Relaxed structures from a DFT study of AlH3(N(CH3)3) adsorbed on Al-terminated D023-ZrAl3(110)

They can include metastable forms and reference structures, such as a clean host or a free molecule. Learned potentials proposed many of the starting structures, and made any amorphous part.

A slab (Al67C3H12NZr18), relaxed in rev-vdW-DF2 with the first 48 atoms held:
101
Lattice="12.1265 0 0 -0.2084 12.1247 0 0 0 27.5" pbc="T T F"
Al 6.063 0 6
Al 0.993 1.01 6
Al 8.05 2.021 6
Al 2.979 3.031 6
Al 10.036 4.042 6
Al 4.966 5.052 6
Al -0.104 6.062 6
Al 6.952 7.073 6
Al 1.882 8.083 6
Al 8.938 9.094 6
Al 3.869 10.104 6
Al 10.925 11.114 6
Al 3.529 0.505 7.417
Zr 10.662 1.439 7.417
Zr 5.437 2.602 7.417
Al 0.444 3.537 7.417
Al 7.502 4.546 7.417
Zr 2.508 5.481 7.417
Zr 9.41 6.644 7.417
Al 4.416 7.579 7.417
Al 11.474 8.588 7.417
Zr 6.481 9.523 7.417
Zr 1.256 10.685 7.417
Al 8.389 11.62 7.417
Al 6.063 0 8.834
Al 0.993 1.01 8.834
Al 8.05 2.021 8.834
Al 2.979 3.031 8.834
Al 10.036 4.042 8.834
Al 4.966 5.052 8.834
Al -0.104 6.062 8.834
Al 6.952 7.073 8.834
Al 1.882 8.083 8.834
Al 8.938 9.094 8.834
Al 3.869 10.104 8.834
Al 10.925 11.114 8.834
Zr 3.451 0.581 10.25
Al 10.584 1.516 10.25
Al 5.515 2.525 10.25
Zr 0.522 3.46 10.25
Zr 7.423 4.623 10.25
Al 2.43 5.558 10.25
Al 9.488 6.567 10.25
Zr 4.495 7.502 10.25
Zr 11.396 8.665 10.25
Al 6.403 9.599 10.25
Al 1.334 10.608 10.25
Zr 8.467 11.543 10.25
Al 1.881 8.078 11.549
Al 8.059 2.022 11.587
Al 10.033 4.033 11.588
Al -0.104 6.057 11.584
Al 3.864 10.103 11.627
Al 5.853 12.122 11.578
Al 1.007 1.028 11.712
Al 2.981 3.033 11.699
Al 4.985 5.077 11.729
Al 6.927 7.065 11.733
Al 8.928 9.095 11.707
Al 10.9 11.104 11.712
Zr 5.468 2.605 13.036
Zr 9.408 6.617 13.044
Zr 1.238 10.661 12.98
Zr 10.692 1.418 13.102
Zr 2.502 5.494 13.054
Zr 6.451 9.548 13.076
Al 3.467 0.566 13.307
Al 11.357 8.662 13.347
Al 0.524 3.473 13.438
Al 7.439 4.612 13.414
Al 4.445 7.564 13.473
Al 8.465 11.545 13.464
Al 6.075 0.031 14.222
Al 8.072 2.022 14.24
Al 10.044 4.024 14.243
Al 12.012 6.062 14.226
Al 1.822 8.085 14.156
Al 3.816 10.207 14.414
Al 3.012 3.023 14.49
Al 4.981 5.07 14.55
Al 8.915 9.067 14.511
Al 1.042 1 14.637
Al 6.928 7.064 14.555
Al 10.954 11.107 14.673
Al 1.379 10.727 15.796
H 3.218 10.662 16.033
H 11.578 10.931 16.247
H 1.504 0.308 16.271
H 0.116 8.011 16.775
H 2.554 7.993 16.927
H 11.316 9.335 17.533
C 0.089 8.717 17.618
N 1.299 9.585 17.571
C 2.495 8.718 17.753
H 3.402 9.332 17.752
H 0.076 8.155 18.567
H 0.353 11.197 18.569
H 2.409 8.171 18.706
C 1.24 10.563 18.69
H 2.14 11.192 18.67
H 1.187 10.027 19.652

A slab (Al67C3H12NZr18), relaxed in rev-vdW-DF2 with the first 48 atoms held:
101
Lattice="12.1265 0 0 -0.2084 12.1247 0 0 0 27.5" pbc="T T F"
Al 6.063 0 6
Al 0.993 1.01 6
Al 8.05 2.021 6
Al 2.979 3.031 6
Al 10.036 4.042 6
Al 4.966 5.052 6
Al -0.104 6.062 6
Al 6.952 7.073 6
Al 1.882 8.083 6
Al 8.938 9.094 6
Al 3.869 10.104 6
Al 10.925 11.114 6
Al 3.529 0.505 7.417
Zr 10.662 1.439 7.417
Zr 5.437 2.602 7.417
Al 0.444 3.537 7.417
Al 7.502 4.546 7.417
Zr 2.508 5.481 7.417
Zr 9.41 6.644 7.417
Al 4.416 7.579 7.417
Al 11.474 8.588 7.417
Zr 6.481 9.523 7.417
Zr 1.256 10.685 7.417
Al 8.389 11.62 7.417
Al 6.063 0 8.834
Al 0.993 1.01 8.834
Al 8.05 2.021 8.834
Al 2.979 3.031 8.834
Al 10.036 4.042 8.834
Al 4.966 5.052 8.834
Al -0.104 6.062 8.834
Al 6.952 7.073 8.834
Al 1.882 8.083 8.834
Al 8.938 9.094 8.834
Al 3.869 10.104 8.834
Al 10.925 11.114 8.834
Zr 3.451 0.581 10.25
Al 10.584 1.516 10.25
Al 5.515 2.525 10.25
Zr 0.522 3.46 10.25
Zr 7.423 4.623 10.25
Al 2.43 5.558 10.25
Al 9.488 6.567 10.25
Zr 4.495 7.502 10.25
Zr 11.396 8.665 10.25
Al 6.403 9.599 10.25
Al 1.334 10.608 10.25
Zr 8.467 11.543 10.25
Al 6.065 0.002 11.598
Al 8.05 2.03 11.577
Al 10.037 4.051 11.586
Al 12.012 6.059 11.588
Al 1.88 8.081 11.579
Al 3.866 10.104 11.612
Al 1.02 1.025 11.725
Al 2.973 3.011 11.728
Al 4.977 5.056 11.718
Al 6.942 7.049 11.71
Al 8.953 9.11 11.715
Al 10.928 11.114 11.697
Zr 10.67 1.465 13.039
Zr 2.487 5.476 13.045
Zr 6.454 9.517 12.974
Zr 5.459 2.587 13.06
Zr 9.388 6.671 13.101
Zr 1.263 10.67 13.059
Al 4.435 7.524 13.317
Al 8.454 11.563 13.303
Al 0.518 3.469 13.427
Al 7.441 4.601 13.389
Al 3.534 0.502 13.452
Al 11.38 8.681 13.485
Al 8.079 2.043 14.222
Al 10.045 4.062 14.239
Al 12.014 6.067 14.242
Al 1.859 8.065 14.223
Al 6.167 0.016 14.351
Al 3.86 10.047 14.371
Al 1.033 1.013 14.544
Al 2.988 3 14.546
Al 4.972 5.067 14.533
Al 6.914 7.059 14.508
Al 10.924 11.159 14.495
Al 8.845 9.162 14.691
Al 6.298 9.842 15.772
H 4.386 10.064 15.993
H 6.256 11.566 16.079
H 8.182 9.755 16.188
H 5.076 7.227 16.975
H 3.959 8.565 17.375
H 7.468 7.459 17.468
C 4.871 8.042 17.686
N 6.017 8.994 17.689
C 7.22 8.265 18.173
H 8.07 8.953 18.235
H 4.821 10.641 18.278
C 5.716 10.109 18.625
H 6.563 10.807 18.645
H 4.74 7.623 18.698
H 7.012 7.833 19.166
H 5.543 9.708 19.638

A slab (Al67C3H12NZr18), relaxed in rev-vdW-DF2 with the first 48 atoms held:
101
Lattice="12.1265 0 0 -0.2084 12.1247 0 0 0 27.5" pbc="T T F"
Al 6.063 0 6
Al 0.993 1.01 6
Al 8.05 2.021 6
Al 2.979 3.031 6
Al 10.036 4.042 6
Al 4.966 5.052 6
Al -0.104 6.062 6
Al 6.952 7.073 6
Al 1.882 8.083 6
Al 8.938 9.094 6
Al 3.869 10.104 6
Al 10.925 11.114 6
Al 3.529 0.505 7.417
Zr 10.662 1.439 7.417
Zr 5.437 2.602 7.417
Al 0.444 3.537 7.417
Al 7.502 4.546 7.417
Zr 2.508 5.481 7.417
Zr 9.41 6.644 7.417
Al 4.416 7.579 7.417
Al 11.474 8.588 7.417
Zr 6.481 9.523 7.417
Zr 1.256 10.685 7.417
Al 8.389 11.62 7.417
Al 6.063 0 8.834
Al 0.993 1.01 8.834
Al 8.05 2.021 8.834
Al 2.979 3.031 8.834
Al 10.036 4.042 8.834
Al 4.966 5.052 8.834
Al -0.104 6.062 8.834
Al 6.952 7.073 8.834
Al 1.882 8.083 8.834
Al 8.938 9.094 8.834
Al 3.869 10.104 8.834
Al 10.925 11.114 8.834
Zr 3.451 0.581 10.25
Al 10.584 1.516 10.25
Al 5.515 2.525 10.25
Zr 0.522 3.46 10.25
Zr 7.423 4.623 10.25
Al 2.43 5.558 10.25
Al 9.488 6.567 10.25
Zr 4.495 7.502 10.25
Zr 11.396 8.665 10.25
Al 6.403 9.599 10.25
Al 1.334 10.608 10.25
Zr 8.467 11.543 10.25
Al 6.068 0 11.574
Al 8.057 2.025 11.588
Al 10.032 4.041 11.591
Al -0.105 6.072 11.593
Al 1.892 8.089 11.563
Al 3.863 10.104 11.6
Al 1.008 1.019 11.718
Al 2.976 3.029 11.71
Al 4.987 5.066 11.724
Al 6.936 7.06 11.725
Al 8.945 9.103 11.716
Al 10.902 11.102 11.726
Zr 5.463 2.594 13.049
Zr 2.506 5.497 13.047
Zr 6.463 9.538 13.05
Zr 10.688 1.433 13.097
Zr 9.404 6.62 13.051
Zr 1.23 10.658 13.118
Al 11.378 8.599 13.288
Al 8.385 11.594 13.282
Al 3.467 0.57 13.356
Al 0.51 3.518 13.391
Al 7.438 4.609 13.41
Al 4.481 7.514 13.438
Al 6.086 0.024 14.223
Al 8.071 2.035 14.249
Al 1.873 8.039 14.187
Al 10.037 4.043 14.252
Al 12.016 6.058 14.255
Al 3.964 10.109 14.327
Al 2.992 3.045 14.518
Al 8.937 9.121 14.539
Al 10.74 11.152 14.536
Al 4.981 5.055 14.559
Al 6.95 7.07 14.561
Al 1.005 1.128 14.666
H 0.367 10.516 14.931
Al 1.958 10.964 15.782
H 3.613 10.695 16.121
H 1.55 0.381 16.291
H 11.731 9.227 16.884
H 1.681 8.031 16.955
H 3.166 8.816 17.574
N 1.438 10.05 17.573
H 11.609 10.876 17.568
C 2.082 8.718 17.715
C -0.036 9.894 17.68
H 3.01 11.052 18.581
H 1.444 11.915 18.585
H 1.872 8.308 18.718
H 11.825 9.469 18.663
C 1.923 10.932 18.669
H 1.678 10.481 19.645

A slab (Al67C3H12NZr18), relaxed in rev-vdW-DF2 with the first 48 atoms held:
101
Lattice="12.1265 0 0 -0.2084 12.1247 0 0 0 27.5" pbc="T T F"
Al 6.063 0 6
Al 0.993 1.01 6
Al 8.05 2.021 6
Al 2.979 3.031 6
Al 10.036 4.042 6
Al 4.966 5.052 6
Al -0.104 6.062 6
Al 6.952 7.073 6
Al 1.882 8.083 6
Al 8.938 9.094 6
Al 3.869 10.104 6
Al 10.925 11.114 6
Al 3.529 0.505 7.417
Zr 10.662 1.439 7.417
Zr 5.437 2.602 7.417
Al 0.444 3.537 7.417
Al 7.502 4.546 7.417
Zr 2.508 5.481 7.417
Zr 9.41 6.644 7.417
Al 4.416 7.579 7.417
Al 11.474 8.588 7.417
Zr 6.481 9.523 7.417
Zr 1.256 10.685 7.417
Al 8.389 11.62 7.417
Al 6.063 0 8.834
Al 0.993 1.01 8.834
Al 8.05 2.021 8.834
Al 2.979 3.031 8.834
Al 10.036 4.042 8.834
Al 4.966 5.052 8.834
Al -0.104 6.062 8.834
Al 6.952 7.073 8.834
Al 1.882 8.083 8.834
Al 8.938 9.094 8.834
Al 3.869 10.104 8.834
Al 10.925 11.114 8.834
Zr 3.451 0.581 10.25
Al 10.584 1.516 10.25
Al 5.515 2.525 10.25
Zr 0.522 3.46 10.25
Zr 7.423 4.623 10.25
Al 2.43 5.558 10.25
Al 9.488 6.567 10.25
Zr 4.495 7.502 10.25
Zr 11.396 8.665 10.25
Al 6.403 9.599 10.25
Al 1.334 10.608 10.25
Zr 8.467 11.543 10.25
Al 6.065 0.005 11.583
Al 8.043 2.018 11.586
Al 10.037 4.034 11.576
Al -0.1 6.062 11.591
Al 1.881 8.081 11.596
Al 3.865 10.107 11.578
Al 1.004 1.022 11.721
Al 2.96 3.019 11.716
Al 4.982 5.072 11.721
Al 6.959 7.081 11.676
Al 8.963 9.112 11.724
Al 10.912 11.096 11.725
Zr 10.641 1.432 13.046
Zr 9.421 6.624 13.04
Zr 6.481 9.546 13.042
Zr 1.266 10.682 13.047
Zr 5.414 2.609 13.058
Zr 2.499 5.486 13.057
Al 0.467 3.481 13.336
Al 3.459 0.56 13.386
Al 7.401 4.63 13.396
Al 4.5 7.508 13.382
Al 11.456 8.603 13.432
Al 8.454 11.555 13.422
Al 6.062 0.023 14.234
Al 8.025 2.025 14.237
Al 9.991 4.008 14.216
Al 3.888 10.137 14.218
Al 11.938 5.994 14.322
Al 1.941 8.174 14.332
Al 0.994 1.03 14.544
Al 2.947 2.998 14.529
Al 6.996 7.118 14.458
Al 8.973 9.099 14.544
Al 10.922 11.083 14.546
Al 4.943 5.007 14.711
Al 2.045 5.945 15.758
H 0.291 5.896 16.025
H 1.972 7.697 16.054
H 5.236 5.243 16.295
H 3.757 4.054 17.527
H 2.041 3.555 17.675
H 4.372 6.382 17.703
N 2.386 5.648 17.796
C 2.81 4.245 18.05
H 3.126 7.613 18.089
H 0.358 5.22 18.26
C 3.45 6.58 18.264
H 0.8 6.947 18.339
C 1.141 5.927 18.558
H 2.947 4.087 19.133
H 3.626 6.422 19.341
H 1.342 5.826 19.638

A slab (Al67C3H12NZr18), relaxed in rev-vdW-DF2 with the first 48 atoms held:
101
Lattice="12.1265 0 0 -0.2084 12.1247 0 0 0 27.5" pbc="T T F"
Al 6.063 0 6
Al 0.993 1.01 6
Al 8.05 2.021 6
Al 2.979 3.031 6
Al 10.036 4.042 6
Al 4.966 5.052 6
Al -0.104 6.062 6
Al 6.952 7.073 6
Al 1.882 8.083 6
Al 8.938 9.094 6
Al 3.869 10.104 6
Al 10.925 11.114 6
Al 3.529 0.505 7.417
Zr 10.662 1.439 7.417
Zr 5.437 2.602 7.417
Al 0.444 3.537 7.417
Al 7.502 4.546 7.417
Zr 2.508 5.481 7.417
Zr 9.41 6.644 7.417
Al 4.416 7.579 7.417
Al 11.474 8.588 7.417
Zr 6.481 9.523 7.417
Zr 1.256 10.685 7.417
Al 8.389 11.62 7.417
Al 6.063 0 8.834
Al 0.993 1.01 8.834
Al 8.05 2.021 8.834
Al 2.979 3.031 8.834
Al 10.036 4.042 8.834
Al 4.966 5.052 8.834
Al -0.104 6.062 8.834
Al 6.952 7.073 8.834
Al 1.882 8.083 8.834
Al 8.938 9.094 8.834
Al 3.869 10.104 8.834
Al 10.925 11.114 8.834
Zr 3.451 0.581 10.25
Al 10.584 1.516 10.25
Al 5.515 2.525 10.25
Zr 0.522 3.46 10.25
Zr 7.423 4.623 10.25
Al 2.43 5.558 10.25
Al 9.488 6.567 10.25
Zr 4.495 7.502 10.25
Zr 11.396 8.665 10.25
Al 6.403 9.599 10.25
Al 1.334 10.608 10.25
Zr 8.467 11.543 10.25
Al 6.068 0 11.574
Al 8.057 2.025 11.588
Al 10.032 4.04 11.591
Al -0.105 6.072 11.593
Al 1.892 8.088 11.564
Al 3.863 10.104 11.6
Al 1.008 1.019 11.719
Al 2.976 3.029 11.711
Al 4.986 5.066 11.724
Al 6.935 7.06 11.725
Al 8.945 9.103 11.716
Al 10.902 11.102 11.727
Zr 5.463 2.594 13.05
Zr 2.506 5.497 13.048
Zr 6.463 9.538 13.05
Zr 10.689 1.433 13.098
Zr 9.404 6.62 13.051
Zr 1.231 10.657 13.115
Al 11.377 8.599 13.286
Al 8.385 11.595 13.281
Al 3.467 0.57 13.356
Al 0.511 3.517 13.393
Al 7.437 4.61 13.411
Al 4.48 7.515 13.438
Al 6.086 0.025 14.223
Al 8.071 2.035 14.249
Al 1.871 8.039 14.188
Al 10.037 4.043 14.252
Al 12.016 6.057 14.256
Al 3.964 10.113 14.325
Al 2.992 3.044 14.52
Al 8.937 9.122 14.538
Al 10.739 11.153 14.539
Al 4.981 5.055 14.559
Al 6.949 7.07 14.561
Al 1.006 1.123 14.668
H 0.363 10.516 14.925
Al 1.953 10.949 15.785
H 3.61 10.707 16.124
H 1.546 0.365 16.293
H 11.832 9.031 16.794
H 1.88 8.01 16.955
H 11.541 10.654 17.489
H 3.26 8.917 17.646
C -0.024 9.716 17.61
N 1.434 9.999 17.56
C 2.183 8.726 17.734
H 11.839 9.258 18.578
H 2.872 11.137 18.624
H 1.235 11.854 18.573
H 1.958 8.296 18.724
C 1.798 10.918 18.673
H 1.562 10.443 19.639
